Simulation summary

| Formula | Symmetry | System | Functional | Remark | Electron effective mass m* [m_e] |
|---|---|---|---|---|---|
| thiourea (CH4N2S) phase VI | - | under an applied pressure of 1 GPa | HSE06+D3 | - | 1.76 |
| Na2HgGeS4 | I-42m | - | DFT (r2SCAN) | - | 0.24 |
| Ca4MgTe5 | R-3m | at 1.5 GPa | DFT (PBEsol) | - | 0.35 |
| Rb2Se5 | C2/m | - | MGGAC | - | 0.88 |
| BaPtP6 | C2/m | - | vdW-DF | doubtful | 0.36 |
| 1T-PtS2 | P-3m1 | +1% biaxial strain in the (10-10) plane | r2SCAN+D3(BJ) | doubtful | 0.31 |
| KClF6 | R-3m | (11-20)-plane biaxial strain: +1.6%, cell clamped out of plane | DFT (PBEsol) | doubtful | 1.94 |
| SrZnC2O6 | R-3 | - | DFT-LDA | - | 0.91 |
| NaBaAgSnS4 | I-4 | - | SCAN+rVV10 | - | 0.33 |
| AlAsO4 (aluminum arsenate) | C2221 | - | GLLB-SC | - | 0.64 |
| Bi7SbSe12 | Pm | on the lattice of Bi7SbS12 | PBEsol+D3 | doubtful | 0.32 |
| C6H3Cl2NO2 | P21/m | under an applied pressure of 4 GPa | r2SCAN+D4 | - | 1.88 |